## bare RuO2(110), ordered monolayer of the thiol C12H26S (R-SH → RS* + H*, R = dodecyl, H* on a surface anion), 5.1 molecules per nm², 2 per cell
optB88-vdW on rev-vdW-DF2 geometries results
remark: this kind of calculation missed its lab check; r2SCAN+rVV10's magnetism here may be an artefact; such changes were mostly too negative; noisy by about 0.05 eV; a packing that reacted further is lower, so the layer may not last; without spin, though the layer may be magnetic
work function shift ΔΦ on coating: -2.13 eV

## one adsorbed rhodium atom at a step with a triangular microfacet (B type) on the (111) surface of silver
RPBE results
remark: the same calculation in r2SCAN+rVV10 missed its lab check on barriers; the adatom is metastable, as it's lower once it enters or rearranges the surface
hopping activation energy on the upper side of the step, on the terrace: 0.065 eV
hopping activation energy along the base of the step: 0.381 eV
step-descent barrier by hopping, from the upper step edge: 0.635 eV
additional step-edge barrier for hopping down, taken as descent saddle energy minus terrace saddle energy: 0.505 eV
activation energy for step descent via the exchange mechanism, starting at the upper edge: 0.004 eV
Ehrlich–Schwoebel barrier for exchange (step-descent saddle energy minus terrace saddle energy): -0.126 eV

## zinc-blende ZnSe (F-43m), Li on Zn's site next to a vacancy of Zn, charge -1, atom: Zn with 3 Se at 2.37 to 2.40 Å, 4.4 Å from the defect
r²SCAN ΔSCF results
remark: such values missed their lab check, which had only other elements
change in zinc 2p binding energy from its perfect-crystal value: 0.38 eV
initial-state term of ΔEB(Zn 2p) (defective minus perfect crystal): 0.35 eV
final-state term of the Zn 2p CLS (referenced to the defect-free bulk): 0.03 eV

## subsurface interstitial S under the Ti(0001) surface, 1.9 S atoms/nm², most stable site up to 2.15 Å deep
rev-vdW-DF2 results
remark: magnetic, but relaxed without spin
height of S relative to the top atomic plane of the clean surface: -0.81 Å
d_min(S–Ti): 2.32 Å
net charge on sulfur (Bader partitioning): -1.74 e